Calculated properties

| compound | space group | functional | remark | result |
|---|---|---|---|---|
| monoclinic Ba₂ZnV₂O₈ | P2₁/c | r²SCAN + spin-orbit coupling | - | valence spin splitting 0.00 meV; valence spin splitting coefficient α 0.00 eV Å; conduction spin splitting 0.00 meV; conduction spin splitting coefficient α 0.00 eV Å |
| Sr2TeSe5 | P21212 | r²SCAN+rVV10 shifted to the HSE06 gap | - | refractive index at 589 nm (along a) 3.39; refractive index at 589 nm (along b) 4.31; refractive index at 589 nm (along c) 4.49 |
| tetragonal Li₂MgZnAs₂ | P-4m2 | DFT (r2SCAN) | - | energy above hull 17 meV/atom; cohesive energy 2.76 eV/atom; density 3.82 g/cm³ |
| monoclinic Cu₂CdSnTe₃S | Cm | r²SCAN+rVV10 | - | bulk over shear modulus 2.66; longitudinal sound speed 3.79 km/s; transverse sound speed 1.90 km/s; mean sound speed 2.13 km/s; Debye temperature 210 K; minimum lattice thermal conductivity 0.47 W/(m K) |
| Ca5InAl2 | I4/mcm | DFT (r2SCAN) | - | mean Bader charge (Ca) 1.29 e; mean Bader charge (In) -2.76 e; mean Bader charge (Al) -1.84 e |
| 2H-strontium cobaltate | - | r²SCAN+U | - | electron density of states mass 8.5 m_e; effective density of conduction states at 300 K 6.2e+20 per cm³; distance to the next conduction band of its spin 0.00 eV; distance to the conduction bottom of the other spin 0.31 eV; hole mass 3.1 m_e; hole density of states mass 2.5 m_e |
| BaPt2In2 | C2/c | DFT (r2SCAN) | - | reflectance (450 nm) 39 %; reflectance (550 nm) 52 %; reflectance (633 nm) 59 %; reflectance (650 nm) 60 % |
| Sc2HfPd3 | Cmmm | DFT (r2SCAN) | - | states at the Fermi level 0.73 per eV per atom |
| trigonal Y₃SeS₂ | P-3m1 | DFT (r2SCAN) | - | interband ε2 (0.5 eV) 62; interband ε2 (0.75 eV) 15; interband ε2 (1 eV) 6.7; interband ε2 (1.25 eV) 4.2; interband ε2 (1.5 eV) 2.9; interband ε2 (2 eV) 1.9 |
| orthorhombic Y₂Pt₂Al | Immm | DFT (r2SCAN) | - | mean Bader charge (Y) 1.70 e; mean Bader charge (Pt) -2.28 e; mean Bader charge (Al) 1.16 e |
| tetragonal Nb₅Ga₂Ge | I4/mcm | DFT (r2SCAN) | - | unscreened plasma energy of free electrons 3.23 eV; least unscreened plasma energy over polarisations 2.95 eV; lowest plasmon 19.45 eV; sunlight absorbed by an opaque piece 45 %; daylight through a 10 nm film 22 %; width of hyperbolic range 0.00 eV |
| rhombohedral ScHf₂Ir₄Zn | R-3m | DFT (r2SCAN) | - | volume 16.3 Å³/atom |
| La2PdAu3Ge4 | P4mm | DFT (r2SCAN) | metallic, and in good metals electrons carry most of the heat | bulk over shear modulus 3.02; longitudinal sound speed 3.87 km/s; transverse sound speed 1.85 km/s; mean sound speed 2.09 km/s; Debye temperature 226 K; minimum lattice thermal conductivity 0.56 W/(m K) |
| tetragonal Mn₂AuGa | P4/mmm | DFT (r2SCAN) | - | resistivity times mean free path along worst axis 20.4 ×10⁻¹⁶ Ω m² |
| Tb(NO3)3 | P21/c | r²SCAN+rVV10 | - | formation energy -1.09 eV/atom |
| Sr3MnSn2O9 | P-3m1 | r²SCAN+U | - | density 6.17 g/cm³ |